Simulation summary

Q: What does ωB97X-D3(BJ) give for the gas-phase ligand exchange Ni(CH2CHCH2)Cp + SiF4 → NiCpF + SiF3CH2CHCH2?
A: The Ni-F distance (new bond in the first product) is 1.76 Å, the Ni-F Mayer bond order (new bond in the first product) is 0.82, the Hirshfeld charge on the Ni in the first product is 0.34 e, the Si-C distance (new bond in the second product) is 1.84 Å, the Si-C Mayer bond order (new bond in the second product) is 1.10 and the Hirshfeld charge on the Si in the second product is 0.58 e.